First-principles data

Calculations on the etch step (*Si)SiF3 + HCl(g) → *SiH + SiClF3(g) (HCl breaking the last Si-Si back bond; once the site has reacted with 2 HF) on Si(111), with one H on each top Si atom (1.15 nm² cell) with r²SCAN+rVV10 yield a ΔZPE of adsorption before reaction of 0.03 eV. Calculations on the etch step (*Ge)(*Si)SiCl2 + Cl(g) → (*Si)SiCl3 + *Ge• (Cl• breaking the Si-Ge back bond, from the Si side; once the site has reacted with 1 Cl2) on Si0.5Ge0.5(100)-(2×1) surface, each dimer atom capped by one Cl (lateral cell area of 1.22 nm²) with r²SCAN+rVV10 (remark: includes the strain of a crowded layer; one random arrangement of the alloy; without the halogen atom's spin-orbit coupling) yield a ΔZPE of adsorption before reaction of 0.01 eV.